Simulation summary

[PBEsol] Si₆GeCSn₄ (C2, no. 5): electronic DOS in a window of about ±0.4 eV centered on the Fermi energy = 0.160 states/eV per atom, highest phonon frequency at q = 0 for the cell used in the calculation = 582.2 cm⁻¹, mixing energy relative to Si₃GeSn₂ and Si₃CSn₂ in the Imm2 structure = -26.91 meV/atom
[r²SCAN+SOC] Zn₆Cu₂Ag₂LuLa (Imm2, no. 44), +0.8% (010) biaxial strain: electronic DOS in a window of about ±0.4 eV centered on the Fermi energy = 0.456 states/eV per atom
[LDA] Ti2SiC (P4/mmm): electronic DOS in a window of about ±0.4 eV centered on the Fermi energy = 0.254 states/eV per atom, highest phonon frequency at q = 0 for the cell used in the calculation = 557.3 cm⁻¹
[r²SCAN+rVV10] Ge₃In₂S₆ (R3m, no. 160), in the Ge₃Bi₂S₆ lattice: electronic DOS in a window of about ±0.4 eV centered on the Fermi energy = 0.166 states/eV per atom
[PBEsol] Pt₃PdNi₂Sb₆ (R3̄, no. 148): electronic DOS in a window of about ±0.4 eV centered on the Fermi energy = 0.521 states/eV per atom, polycrystalline shear modulus in the Voigt-Reuss-Hill approximation = 37.16 GPa, modulus of elasticity (Hill average) = 101.9 GPa, highest phonon frequency at q = 0 for the cell used in the calculation = 228.5 cm⁻¹, mixing energy relative to NiPtSb₂ and PdPtSb₂ in the P3̄m1 structure = 9.611 meV/atom, Poisson's ratio from the Hill-averaged bulk and shear moduli = 0.371
[HSE06] Ni₃Nb (Fmmm, no. 69): electronic DOS in a window of about ±0.4 eV centered on the Fermi energy = 0.287 states/eV per atom, highest phonon frequency at q = 0 for the cell used in the calculation = 263.9 cm⁻¹
[LDA] NbNi (P4/nmm): electronic DOS in a window of about ±0.4 eV centered on the Fermi energy = 0.740 states/eV per atom
[r²SCAN] ordered Zr₁.₅Ti₀.₅FeAl₃ (R3m, no. 160) (remark: doubtful): electronic DOS in a window of about ±0.4 eV centered on the Fermi energy = 0.703 states/eV per atom, degree of spin polarisation around E_F = 4.43 %, polycrystalline shear modulus in the Voigt-Reuss-Hill approximation = 85.18 GPa, modulus of elasticity (Hill average) = 207.3 GPa, highest phonon frequency at q = 0 for the cell used in the calculation = 489.2 cm⁻¹, largest on-site spin moment = 2.611 μB
[r²SCAN+rVV10] PdNi₂W₃Ti₆ (Immm, no. 71): electronic DOS in a window of about ±0.4 eV centered on the Fermi energy = 0.582 states/eV per atom, mixing energy relative to Ti₂WNi and Ti₂WPd in the Fm3̄m structure = 1.966 meV/atom
[HSE06] In6As2PSb3 (C2/m): electronic DOS in a window of about ±0.4 eV centered on the Fermi energy = 0.397 states/eV per atom, mixing energy relative to In₂AsSb and In₂PSb in the R3̄m structure = 0.742 meV/atom
[HSE12] GaZn₂Rh₆Hf₃ (Immm, no. 71): electronic DOS in a window of about ±0.4 eV centered on the Fermi energy = 0.290 states/eV per atom, mixing energy relative to HfRh₂Zn and HfRh₂Ga in the Fm3̄m structure = -6.613 meV/atom
[LDA] AuPt (P4/mmm, no. 123), superlattice with a 3 + 3 repeat: electronic DOS in a window of about ±0.4 eV centered on the Fermi energy = 0.861 states/eV per atom